r²SCAN predicts that the PtCu5Zn6 (001) surface [Immm, No. 71] (17.2 Å film) has an electron work function of 4.69 eV. r²SCAN gives the BaSr2Cu (11-20) surface [R-3m, No. 166] (10.9 Å film) an electron work function of 2.47 eV. PBEsol predicts that the Ba3Ge4 (100) surface [Immm, No. 71] (6.4 Å film) has an electron work function of 2.85 eV. r2SCAN+D4 gives the tricopper silicide (0001) surface [P63/mmc, No. 194] (4.1 Å film) an electron work function of 4.70 eV. r²SCAN predicts that the ZrSi2-type hafnium digermanide (100) surface (3.8 Å film) has an electron work function of 4.50 eV. HSEsol gives the (010) surface of La2Ni2Ga [C2/c] (8.2 Å film) an electron work function of 3.03 eV. r²SCAN predicts that the filled β-Mn-type Mo3Pd2N (001) surface (5.1 Å film) has an electron work function of 4.37 eV. HSE06 gives the Mn6Rh5Pd (010) surface [Cmmm, No. 65] (19.1 Å film) an electron work function of 4.39 eV. HSE06 gives the La2PdIn2 (001) surface [C2/m, No. 12] (11.3 Å film) an electron work function of 3.69 eV. r²SCAN gives a 2D sheet of CoPtSe4 [P2/m, No. 10] (3 layers) an electron work function of 5.73 eV. HSEsol gives the Fe6PtPdNi2 (110) surface [P4mm, No. 99] (5.6 Å film) an electron work function of 4.60 eV. PBEsol predicts that the FePd5 (010) surface [Cmmm, No. 65] (5.7 Å film) has an electron work function of 5.00 eV.